{"compound": "Ga2AlN2P", "space_group": "P3m1", "method": "PBE", "electronic density of states near the Fermi level (within about 0.4 eV) [states/eV per atom]": 0.067}
{"compound": "Hf3Zr2N5", "space_group": "C2/m", "method": "PBE", "electronic density of states near the Fermi level (within about 0.4 eV) [states/eV per atom]": 0.307}
{"compound": "Zr4Co7Si6", "space_group": "Im-3m", "method": "SCAN", "remark": "doubtful", "electronic density of states near the Fermi level (within about 0.4 eV) [states/eV per atom]": 0.330}
{"compound": "HfSn2Te5Se", "system": "2D form", "method": "PBE", "electronic density of states near the Fermi level (within about 0.4 eV) [states/eV per atom]": 0.363}